Relaxed structures from a DFT study of Ga on Si's site near the interface of Si3N4 on the polar faces of Al0.25Ga0.75N

They can include metastable forms and reference structures, such as a clean host or a free molecule. Learned potentials proposed many of the starting structures, and made any amorphous part.

A periodic cell (Al40Ga111H42N292Si99, charge -1), relaxed in HSE06:
584
Lattice="11.0371 11.4701 0 -11.9201 11.4701 0 -0.3003 -0.2072 23.7841" pbc="T T T"
H -4.186 10.323 0.022
H 7.241 10.354 0.036
N -1.728 12.681 0.471
N 9.76 12.675 0.503
N -0.423 18.11 0.525
N 0.026 6.618 0.559
N -2.316 4.408 0.691
N -2.772 15.889 0.664
N 2.121 8.908 0.85
N -0.916 9.685 0.827
N -7.173 11.066 0.783
N 4.314 11.116 0.82
N -4.937 13.454 0.807
N 6.548 13.466 0.823
N -8.097 14.178 0.848
N 3.376 14.213 0.845
N 0.29 15.009 0.838
N -5.84 16.514 0.751
N 5.642 16.512 0.77
N 1.675 20.373 0.849
N -1.363 21.158 0.832
N 0.742 3.514 0.858
N -3.178 7.378 0.926
N -6.239 8.045 0.921
N 5.233 8.058 0.906
N -3.626 18.855 0.919
N 3.09 5.805 0.971
N -4.01 10.425 1.009
N 7.462 10.437 1.019
N -10.285 11.885 0.976
N 1.191 11.899 0.965
N 2.647 17.288 0.97
Ga -3.184 13.977 1.234
Ga -1.342 7.861 1.337
Al -2.229 10.977 1.313
Al 9.244 10.975 1.321
Ga 8.304 13.971 1.254
Ga -1.793 19.336 1.329
Al 0.403 1.674 1.376
Ga -0.536 4.868 1.406
Ga -3.651 5.579 1.447
Al 4.756 6.281 1.442
Ga 1.782 7.057 1.371
Al 0.838 10.199 1.422
Ga -5.385 11.747 1.425
Ga -8.557 12.356 1.446
Ga 2.916 12.388 1.443
Al -0.045 13.16 1.352
Ga -6.239 14.673 1.386
Ga 5.238 14.676 1.4
Ga -0.994 16.354 1.384
Ga -4.1 17.057 1.432
Ga 1.327 18.526 1.368
Al 0.389 21.659 1.429
Ga 2.571 4.092 1.46
Ga -4.495 8.637 1.547
Ga 6.978 8.645 1.536
Ga -7.585 9.325 1.505
Ga 3.898 9.351 1.492
Ga 6.098 11.764 1.451
Ga 2.119 15.579 1.464
Al 4.313 17.745 1.459
N -2.253 10.942 3.233
N 9.225 10.939 3.241
N -3.131 13.99 3.249
N 0.357 1.754 3.288
N -2.687 2.519 3.265
N -0.519 4.847 3.318
N -1.38 7.846 3.297
N 0.859 10.082 3.33
N -0.089 13.234 3.271
N -0.966 16.323 3.302
N -1.822 19.315 3.292
N 0.417 21.545 3.336
N 2.572 4.054 3.408
N -3.656 5.552 3.372
N -6.657 6.334 3.379
N 4.824 6.335 3.367
N 1.729 7.118 3.371
N 6.945 8.619 3.449
N -7.585 9.321 3.429
N 3.896 9.329 3.422
N -5.394 11.677 3.374
N 6.087 11.685 3.394
N -8.426 12.423 3.392
N 3.046 12.438 3.392
N -6.261 14.797 3.351
N 5.215 14.801 3.363
N 2.124 15.533 3.41
N -4.099 17.022 3.359
N 1.283 18.586 3.371
N -4.533 8.618 3.455
Al 3.04 5.832 3.908
Ga -0.933 9.652 3.928
Ga -10.233 11.915 3.92
Ga 1.24 11.925 3.913
Ga -1.826 12.717 3.938
Ga 9.653 12.713 3.946
Ga -4.925 13.488 3.92
Ga 6.554 13.494 3.933
Ga -2.724 15.761 3.945
Al 2.593 17.305 3.919
Ga -1.378 21.118 3.932
Ga 0.801 3.521 3.967
Ga -2.28 4.29 3.955
Ga -0.035 6.611 3.99
Ga -3.151 7.346 3.979
Al -6.264 8.081 4.019
Al 5.214 8.084 4.007
Al 2.138 8.858 3.992
Ga -4.025 10.439 3.969
Ga 7.452 10.438 3.97
Ga -7.133 11.142 4.039
Ga 4.341 11.152 4.034
Ga -8.016 14.227 3.985
Ga 3.456 14.236 3.991
Ga 0.352 14.998 3.962
Al -5.834 16.53 3.965
Al 5.643 16.532 3.978
Ga -0.482 18.08 3.99
Ga -3.594 18.815 3.969
Al 1.693 20.323 4.001
N 3.001 5.841 5.839
N 2.557 17.315 5.849
N -1.381 1.226 5.898
N 0.776 3.543 5.92
N -2.228 4.302 5.903
N -5.372 5.046 5.863
N -0.032 6.559 5.94
N -3.144 7.362 5.914
N -6.285 8.13 5.897
N 5.196 8.129 5.887
N -9.313 8.85 5.902
N 2.165 8.853 5.893
N -0.942 9.653 5.879
N -4.053 10.456 5.922
N 7.426 10.455 5.921
N -10.223 11.928 5.893
N 1.252 11.933 5.888
N -1.822 12.697 5.893
N -4.93 13.428 5.897
N 6.547 13.434 5.905
N -8.022 14.218 5.927
N 3.453 14.225 5.933
N 0.332 15.015 5.919
N -2.667 15.769 5.897
N -5.809 16.511 5.851
N -0.472 18.027 5.942
N -3.582 18.828 5.907
N -1.383 21.119 5.883
N -7.106 11.127 5.989
N 4.369 11.132 5.985
Ga -2.716 2.5 6.512
Ga 2.571 4.049 6.513
Al -0.496 4.8 6.517
Ga -3.605 5.56 6.498
Ga -6.706 6.321 6.517
Ga 4.777 6.317 6.501
Al 1.724 7.092 6.479
Ga -1.365 7.876 6.528
Ga -4.501 8.646 6.507
Ga 6.982 8.643 6.495
Al -7.583 9.364 6.526
Al 3.897 9.365 6.512
Ga -10.646 10.143 6.548
Ga 0.833 10.147 6.541
Ga -2.265 10.916 6.544
Ga 9.213 10.914 6.543
Al -5.369 11.683 6.531
Al 6.109 11.685 6.526
Ga -3.156 13.968 6.51
Ga -6.248 14.728 6.527
Ga 5.227 14.732 6.534
Ga 2.126 15.523 6.521
Al -0.938 16.27 6.523
Ga -4.044 17.027 6.491
Al 1.28 18.562 6.492
Ga -1.806 19.341 6.532
Ga 0.387 1.735 6.553
Ga -8.464 12.432 6.561
Ga 3.011 12.437 6.559
Ga -0.056 13.208 6.555
N -0.486 4.784 8.409
N -3.65 5.554 8.433
N 1.73 7.088 8.368
N 6.96 8.622 8.435
N -7.552 9.327 8.416
N 3.931 9.325 8.4
N -5.377 11.684 8.436
N 6.105 11.685 8.429
N -0.924 16.255 8.419
N -4.085 17.017 8.427
N 1.289 18.562 8.382
N 0.421 1.696 8.521
N -2.717 2.502 8.452
N 2.614 4 8.472
N -6.65 6.314 8.476
N 4.835 6.306 8.457
N -1.372 7.91 8.467
N -4.53 8.627 8.451
N -10.629 10.185 8.518
N 0.851 10.186 8.511
N -2.261 10.909 8.496
N 9.218 10.91 8.492
N -8.491 12.466 8.522
N 2.986 12.47 8.52
N -0.018 13.165 8.526
N -3.155 13.967 8.454
N -6.282 14.75 8.486
N 5.193 14.755 8.491
N 2.172 15.476 8.482
N -1.807 19.375 8.473
Ga -2.277 4.31 9.024
Ga -0.04 6.596 9.005
Ga -3.162 7.359 9.015
Al -6.252 8.088 9.031
Al 5.237 8.082 9.001
Ga 4.319 11.133 9.049
Ga -2.716 15.776 9.031
Al -5.805 16.498 9.044
Ga -0.475 18.066 9.026
Ga -3.599 18.822 9.013
Ga -1.387 1.232 9.101
Ga 0.844 3.511 9.12
Al -5.369 5.033 9.052
Ga 3.03 5.807 9.07
Ga -9.321 8.854 9.111
Ga 2.162 8.851 9.09
Ga -4.046 10.407 9.089
Ga 7.434 10.403 9.079
Ga -7.162 11.131 9.067
Ga -1.825 12.7 9.109
Ga -4.932 13.466 9.09
Ga 6.544 13.469 9.086
Al -8.017 14.222 9.094
Al 3.46 14.226 9.101
Ga 0.407 14.979 9.132
Ga 2.584 17.282 9.092
Ga -0.91 9.688 9.192
Al -10.198 11.918 9.16
Al 1.283 11.915 9.163
Ga -1.356 21.159 9.19
N -2.282 4.314 10.946
N -5.346 5.001 10.944
N -0.027 6.63 10.922
N -3.132 7.381 10.922
N -6.262 8.083 10.918
N 5.238 8.073 10.876
N -5.778 16.463 10.938
N -0.448 18.1 10.949
N -3.562 18.836 10.918
N -1.406 1.292 11.039
N 2.975 5.829 11.012
N 7.442 10.403 11.04
N -7.204 11.044 11.008
N 4.281 11.045 10.985
N -8.009 14.228 10.992
N 3.469 14.23 10.999
N -2.713 15.774 10.955
N 2.53 17.306 11.039
N 0.816 3.488 11.115
N -9.295 8.803 11.078
N 2.197 8.789 11.053
N -4.04 10.409 11.053
N -10.23 11.914 11.075
N 1.258 11.903 11.084
N -1.838 12.752 11.052
N -4.87 13.447 11.062
N 6.605 13.452 11.054
N 0.388 14.954 11.129
N -0.903 9.743 11.211
N -1.355 21.217 11.207
Ga -0.51 4.861 11.524
Ga 4.795 6.277 11.535
Ga -0.94 16.324 11.532
Al 0.357 1.697 11.633
Al -2.683 2.578 11.568
Ga -3.614 5.621 11.582
Ga -6.691 6.27 11.561
Al 1.663 7.05 11.623
Ga -1.375 7.891 11.603
Ga -4.49 8.593 11.568
Ga 6.998 8.582 11.556
Al -7.548 9.262 11.602
Al 3.957 9.256 11.553
Ga -5.448 11.638 11.6
Ga 6.036 11.635 11.578
Al -0.072 13.16 11.647
Al -3.117 14.038 11.578
Ga -6.243 14.693 11.614
Ga 5.234 14.698 11.624
Ga -4.047 17.081 11.594
Ga -1.811 19.359 11.601
Ga 9.141 11.025 11.75
Ga -8.446 12.431 11.705
Ga 3.044 12.425 11.699
Al 1.235 18.538 11.678
Ga 2.6 4.047 11.757
Ga -2.332 11.014 11.758
Ga 2.171 15.52 11.783
Ga -10.531 10.115 11.868
Ga 0.974 10.094 11.874
H 0.24 1.462 13.208
H -0.173 12.946 13.226
H -8.264 12.581 13.28
H 3.253 12.576 13.274
N -2.507 2.951 13.369
N 5.013 6.107 13.426
N 7.007 8.253 13.433
N -5.81 11.521 13.437
N 5.686 11.52 13.412
N -2.932 14.39 13.382
N -0.684 5.201 13.451
N -3.401 5.772 13.496
N -6.466 6.107 13.458
N 1.378 7.111 13.479
N -1.488 7.81 13.494
N -4.498 8.279 13.454
N 4.124 8.701 13.457
N -1.098 16.65 13.463
N -3.817 17.216 13.511
N 0.958 18.627 13.549
N -1.912 19.263 13.488
N 2.928 4.238 13.634
N -7.418 8.692 13.555
N -6.345 14.61 13.742
N 5.144 14.623 13.728
N 2.514 15.749 13.66
N -9.897 9.84 13.817
N 1.649 9.761 13.812
N -2.875 11.45 13.813
N 8.617 11.489 13.781
H -0.026 4.527 13.872
Si -2.322 4.57 13.923
H -7.213 9.624 13.945
H 4.277 9.635 13.866
H 6.112 14.891 13.937
Si -2.739 16.01 13.938
H -0.434 15.983 13.881
Si -3.081 7.414 14.016
Si -5.988 7.617 14.044
H -5.382 14.895 13.954
Si -3.506 18.871 14.014
Si -0.215 6.837 14.118
Si 5.516 7.614 14.051
Si -0.645 18.297 14.12
Si 2.475 8.239 14.182
Si -7.392 16.114 14.158
Si 4.111 16.127 14.218
H 0.399 2.602 14.284
H 9.35 11 14.345
H 0.045 14.074 14.313
Si 1.942 19.821 14.316
H -2.141 10.943 14.36
Si -4.505 11.197 14.49
Si 6.997 11.218 14.462
Si -6.257 12.849 14.486
Si 5.216 12.849 14.451
Si -3.028 13.176 14.574
Si 8.433 13.207 14.556
N 0.516 3.352 14.971
N 0.141 14.819 15.012
Si 2.128 3.872 15.105
Si -10.549 10.628 15.118
N 6.858 12.883 15.134
Si 1.744 15.369 15.128
Si 0.982 10.478 15.154
N -4.611 12.865 15.157
N 1.154 12.169 15.412
N -10.348 12.298 15.399
N -0.749 10.572 15.532
N -1.216 22.151 15.529
N -2.286 4.313 15.588
N -2.691 15.727 15.6
N 3.103 7.602 15.677
N -3.019 7.869 15.723
N 2.932 14.211 15.709
N -3.417 19.354 15.706
N -1.376 1.829 15.779
N -5.791 7.662 15.755
N 5.766 7.708 15.761
N -4.897 10.191 15.785
N 6.68 10.23 15.778
N -7.238 11.999 15.781
N 4.283 11.996 15.76
N -1.759 13.248 15.767
N -8.595 14.295 15.798
N 4.586 4.961 15.86
N -0.406 6.803 15.877
N -0.827 18.246 15.868
Si -0.875 3.454 16.02
N -8.674 8.046 16.005
Si -1.268 14.879 16.033
N 4.252 16.312 15.951
Si -0.065 0.831 16.144
Si -0.485 12.19 16.129
Si 2.628 12.641 16.148
H -2.454 5.098 16.2
N 1.822 5.205 16.193
Si -8.862 12.704 16.182
H -2.864 16.504 16.224
Si -4.449 8.604 16.294
Si 7.094 8.638 16.311
N 1.497 16.719 16.251
Si 3.275 6.021 16.381
Si -7.11 7.936 16.743
Si 4.429 8.028 16.748
N 1.312 9.767 16.717
N -10.182 10.033 16.75
Si 5.366 10.931 16.745
Si -1.683 7.597 16.775
Si -6.213 10.886 16.77
Si 4.085 14.823 16.848
Si -2.104 19.053 16.754
H -5.619 13.684 16.935
Si -7.515 15.038 16.91
Si 0.441 5.746 17.037
H 5.974 13.559 16.963
Si 0.039 17.21 17.007
Si 2.986 16.869 17.06
Si -0.302 10.103 17.154
Si -0.796 21.685 17.15
N 4.343 9.633 17.26
Si -8.968 9.167 17.449
N -7.24 9.589 17.361
N -0.443 4.203 17.47
N -0.851 15.68 17.462
N 5.236 13.853 17.605
N -6.34 13.961 17.602
H -4.681 6.086 17.699
H -5.142 17.543 17.688
N 3.933 6.702 17.849
N -1.205 8.913 17.85
N -9.311 12.838 17.823
N 2.175 12.804 17.804
N -1.596 20.388 17.783
N -0.11 0.337 17.864
Ga 2.614 9.465 17.944
N -0.517 11.722 17.868
N -2.548 17.908 17.943
N -2.086 6.425 17.95
N -4.411 8.8 18.005
N 7.12 8.822 18.019
N -5.106 11.63 18.018
N 6.427 11.639 18.047
N 3.601 18.182 17.95
H 1.461 12.155 18.117
N 3.041 15.478 18.063
N 3.411 4.098 18.203
H -9.921 12.12 18.185
H -3.157 13.584 18.438
N 0.136 18.206 18.443
N 0.603 6.751 18.468
H 8.277 13.572 18.571
Si -3.561 5.999 18.652
Si -4.124 10.397 18.73
Si 7.404 10.397 18.747
Si -4.042 17.517 18.666
Si 2.225 14.199 18.805
Si -1.468 3.887 18.898
N -2.262 13.676 18.91
Si -9.263 14.189 18.861
Si -1.889 15.371 18.882
N -1.842 2.204 18.991
Si -6.064 12.773 18.988
Si 5.454 12.76 19.03
N -3.173 4.421 19.18
Si 3.927 5.488 19.151
Si -0.913 6.518 19.236
N -9.376 8.838 19.181
N -3.598 15.921 19.176
Si -1.387 17.986 19.23
Si -1.089 0.698 19.284
N 9.026 10.697 19.332
Si -1.54 12.157 19.252
N -2.512 10.7 19.355
Si -1.818 20.77 19.479
Si -4.976 8.142 19.564
Si 6.386 8.225 19.598
N 1.986 8.845 19.559
Si -1.371 9.317 19.564
Si 3.818 17.762 19.672
N -6.965 11.39 19.799
N 4.503 11.444 19.821
N 0.831 14.505 19.809
Si 1.138 18.731 19.78
N 1.253 2.971 19.852
N -0.61 4.961 19.935
Si 1.61 7.212 19.897
N -6.544 16.218 19.946
N -1.024 16.446 19.927
N -8.121 13.724 20.033
N 3.32 13.788 20.028
N 4.959 16.39 20.037
N 2.439 5.695 20.108
N -3.985 6.873 20.1
N -6.586 7.938 20.112
N 4.792 8.235 20.053
N 2.105 17.338 20.122
N -4.513 18.387 20.101
N -1.578 7.766 20.196
N -4.843 9.772 20.168
N 6.725 9.86 20.198
N 5.919 13.969 20.246
Si -4.851 15.492 20.242
N -2.068 19.251 20.162
Si -4.407 4.065 20.297
N -5.485 13.869 20.253
Si -9.774 10.042 20.429
N -9.802 11.762 20.381
N 1.659 11.787 20.424
N -0.475 21.338 20.447
Si 1.037 4.599 20.469
Si 0.652 16.13 20.457
Si -6.7 9.742 20.647
Si 4.419 14.855 20.632
Si 4.798 9.817 20.688
N -0.134 9.909 20.683
Si 1.634 10.073 20.71
Si -8.17 12.151 20.676
Si 3.298 12.213 20.7
Si -6.987 14.718 20.681
Si 1.116 1.567 20.94
Si 0.667 13.094 20.916
N -0.494 0.919 21.029
N -0.961 12.459 20.986
H -0.836 22.146 20.968
H -0.514 10.755 21.11
Si -2.793 7.37 21.33
Si -3.293 18.873 21.306
H -0.323 19.694 21.328
H 0.16 8.179 21.418
N 0.221 18.833 21.385
N 0.679 7.301 21.475
N -8.342 9.88 21.521
N 3.115 9.992 21.695
Si -4.223 10.093 21.77
Si 7.277 10.13 21.79
N -4.15 4.328 22.038
N -3.556 11.745 22.029
N -4.607 15.791 21.995
N 7.947 11.776 22.053
N 0.721 4.789 22.193
N -1.962 6.02 22.239
N -3.295 8.739 22.18
N 8.191 8.757 22.216
N 0.298 16.312 22.172
N -2.417 17.512 22.2
H 5.402 6.121 22.327
N -5.953 10.14 22.256
N 5.56 10.251 22.292
H -4.372 12.306 22.29
N -7.392 15.063 22.306
N 4.038 15.169 22.283
Si -1.667 1.255 22.396
N 1.656 2.273 22.425
N -1.391 3.022 22.407
H -5.998 6.174 22.406
H 7.137 12.316 22.372
N -7.868 12.384 22.352
N 3.648 12.48 22.363
Si -2.129 12.743 22.366
N 1.205 13.799 22.403
N -1.841 14.52 22.387
Si -0.198 6.204 22.526
Si -0.652 17.718 22.477
Si -2.542 4.396 22.699
Si -2.999 15.888 22.665
Si -7.43 10.807 22.817
Si -6.177 16.229 22.774
Si 5.312 16.246 22.797
Si 0.348 3.323 22.919
Si 4.076 10.899 22.858
Si -8.513 13.858 22.913
Si 2.963 13.927 22.905
Si -0.101 14.838 22.897
H 1.906 8.697 23.615
H -1.255 9.458 23.588
H 1.444 20.159 23.614
H -1.72 20.931 23.594
H -3.531 7.332 23.701
H -6.51 7.89 23.686
H 4.957 7.905 23.67
H -3.971 18.83 23.694
